First-principles data

Q: What does r²SCAN give for the Co3ScC(1 1 1) surface [No. 221] (half a plane of C termination above ScCo3)?
A: The perpendicular relaxation of the outermost carbon atoms away from the slab's central plane is -0.31 Å.

Q: What does r²SCAN give for a (1 1 0) slab of zinc dioxide (ZnO2) [No. 205] (O termination above Zn2O2)?
A: The perpendicular relaxation of the outermost oxygen atoms away from the slab's central plane is 0.03 Å.

Task: estimate the r²SCAN result for the RhBiS(1 1 0) surface [No. 198] (S termination above Rh).
Answer: perpendicular relaxation of the outermost sulfur atoms away from the slab's central plane -0.24 Å

Q: What does r²SCAN give for the BeAg2SiS4(1 1 0) surface [No. 82] (half a plane of AgBe termination above S)?
A: The perpendicular relaxation of the outermost silver atoms away from the slab's central plane is -0.60 Å and the perpendicular relaxation of the outermost beryllium atoms away from the slab's central plane is -0.98 Å.